Simulation summary

We ran DFT (r2SCAN) on F on O's site next to a vacancy of O in alpha-quartz SiO2 in P3221 (net spin 0 μB at charge +3 and 1 μB at charge +2, in a metastable form at charge +2) (remark: one charge is never the lowest (negative U); the pair isn't bound at some charges; an unsure charge correction; one vibration describes it poorly; such values missed their lab check) and found that its Huang–Rhys factor for lattice relaxation after the charge-state change +2 → +3, evaluated in charge state +3 is 59, its effective vibrational energy ħΩ of the charge +3 state along the +3/+2 configuration coordinate is 32 meV and its effective vibrational energy ħΩ of the charge +2 state along the +3/+2 configuration coordinate is 20 meV.